Calculated properties

formula & system & method & remark & result \\
\hline
F-terminated m-HfO2(-111) (18.3 F nm⁻²) & surface F atom (bonded to 2 Hf; 2.6 Å below the adsorbate-free surface's top heavy atom; one of 3 alike) beside intact adsorbed Sn(NMe2)4, adsorption density 0.76 nm⁻² & PBEsol ΔSCF on r2SCAN+rVV10 geometries & its lab check passed, but had no case like this; the surface is metastable, as it has a lower form; a bond of the surface opens & F 1s binding energy (referenced to the vacuum level of the adsorbate-free surface, calibrated to one measured line) 692.28 eV \\
clean In0.5Ga0.5As(110) & F atom (bonded to 2 In of the surface) of reacted ClF3 (split into Cl (on As and In), F (on Ga), F (on In) and F (on Ga and In)), adsorption density 0.69 nm⁻² & HSE06 ΔSCF on r2SCAN+rVV10 geometries & its lab check passed, but had no case like this; the alloy is an ordered stand-in; other products may be lower & F 1s binding energy (referenced to the vacuum level of the adsorbate-free surface, calibrated to one measured line) 688.85 eV \\
Ir(111) surface with a 1/4 ML (2×2) oxygen overlayer in fcc hollow sites & F atom (bonded to S; F-S 1.65 Å; one of 2 alike) of intact adsorbed SF4, adsorption density 0.98 nm⁻² & RPBE ΔSCF on r2SCAN+rVV10 geometries & its lab check passed, but had no case like this; at best metastable, as a reacted form is lower & F 1s core-level binding energy relative to E_F (calibrated against one experimental peak) 684.73 eV \\
clean GaN(10-10) & F atom (in C5HF6O2; bonded to C, and to Ga of the surface) of reacted hexafluoroacetylacetone (enol) (split into C5HF6O2 (on Ga and N) and H (on N)), adsorption density 1.01 nm⁻² & r2SCAN ΔSCF on r2SCAN+rVV10 geometries & its lab check passed, but had no case like this; other products may be lower & F 1s binding energy (referenced to the vacuum level of the adsorbate-free surface, calibrated to one measured line) 692.58 eV \\
clean GaAs(110) & F atom (bonded to Ga of the surface; F-surface Ga 1.77 Å) of reacted NF3 (split into FN (on As and Ga) and 2 × F (on Ga)), adsorption density 0.74 nm⁻² & PBEsol ΔSCF on r2SCAN+rVV10 geometries & its lab check passed, but had no case like this; other products may be lower & F 1s binding energy (referenced to the vacuum level of the adsorbate-free surface, calibrated to one measured line) 688.10 eV \\
wurtzite ZnO(10-10) face after fluorination to 11.9 F atoms per nm² & surface F atom (bonded to Zn, and to Ti of the adsorbate; level with the adsorbate-free surface's top heavy atom) beside reacted TiCl4 (split into Cl3Ti (on F, O and Zn) and Cl (on Zn)), adsorption density 0.75 nm⁻² & r2SCAN ΔSCF on r2SCAN+rVV10 geometries & its lab check passed, but had no case like this; the surface is metastable, as it has a lower form; other products may be lower & F 1s binding energy (referenced to the vacuum level of the adsorbate-free surface, calibrated to one measured line) 692.11 eV \\
β-phase Si3N4(0001) with F and NH densities of 6.0 and 6.0 per nm² & surface F atom (bonded to Si, and to Hf of the adsorbate; 0.1 Å below the adsorbate-free surface's top heavy atom) beside intact adsorbed HfF4, adsorption density 0.67 nm⁻² & r2SCAN ΔSCF on r2SCAN+rVV10 geometries & its lab check passed, but had no case like this & F 1s binding energy (referenced to the vacuum level of the adsorbate-free surface, calibrated to one measured line) 692.85 eV \\
hydroxylated α-cristobalite SiO2(101) (single silanols, 4.9 OH/nm²) & F atom (bonded to Si of the surface) of adsorbed atomic F, adsorption density 0.61 nm⁻² & r2SCAN ΔSCF on r2SCAN+rVV10 geometries & its lab check passed, but had no case like this; at best metastable, as a reacted form is lower; a bond of the surface opens & F 1s binding energy (referenced to the vacuum level of the adsorbate-free surface, calibrated to one measured line) 692.33 eV \\
AlN(10-10), with one F on each top Al and one H on each top N & surface F atom (bonded to Al, and to Mo of the adsorbate; level with the adsorbate-free surface's top heavy atom; one of 2 alike) beside intact adsorbed MoO2Cl2, coverage 1.08 per nm² & r2SCAN ΔSCF on r2SCAN+rVV10 geometries & its lab check passed, but had no case like this & F 1s binding energy (referenced to the vacuum level of the adsorbate-free surface, calibrated to one measured line) 692.02 eV \\
OH/H-terminated Si(100)-(2×1) (one of each per dimer, all OH on the same side of the dimer row) & F atom (bonded to Si; one of 2 alike) of intact adsorbed SiF2, adsorption density 0.85 nm⁻² & PBEsol ΔSCF on r2SCAN+rVV10 geometries & its lab check passed, but had no case like this; the surface is metastable, as it has a lower form; at best metastable, as a reacted form is lower & F 1s binding energy (referenced to the vacuum level of the adsorbate-free surface, calibrated to one measured line) 689.77 eV \\
bare a-Al2O3 & F atom (bonded to W, and to Al of the surface; one of 2 alike) of intact adsorbed WF6, adsorption density 0.90 nm⁻² & PBEsol ΔSCF on r2SCAN+rVV10 geometries & its lab check passed, but had no case like this; one small patch, and a learned potential made the glass; partly dissociated, with a bond stretched by over 18%; at best metastable, as a reacted form is lower & F 1s binding energy (referenced to the vacuum level of the adsorbate-free surface, calibrated to one measured line) 692.23 eV \\
SiO2 on Si0.75Ge0.25(110) biaxially strained to the Si lattice constant & added F atom (bonded to 1 Si at 1.58 Å; 5.8 Å into the amorphous SiO2 from the interface) at an O dangling bond (backed by one Si) with F in place of the O (charge 0; 5.8 Å into the amorphous SiO2 from the interface) in a stack & PBEsol ΔSCF on HSE06 geometries & atoms' shifts narrowly missed their lab check; one small model of the interface & F 1s BE referenced to the Si0.75Ge0.25 VBM (calibrated to a single experimental peak) 686.97 eV \\